Calculated properties

r2SCAN + spin-orbit coupling run on cobalt titanium sulfide (CoTi2S4) (C2/m) finished: orbital contribution to the Co magnetic moment with spins oriented along [1 0.06 0.97] = 0.076 μB, orbital contribution to the Co magnetic moment with spins oriented along [0 0.84 1] = 0.067 μB
r2SCAN + spin-orbit coupling run on Hf2MnRu intermetallic (Fm-3m) finished: hafnium orbital moment m_orb for S ∥ c = -0.024 μB, m_orb(Hf) for M ∥ a = -0.023 μB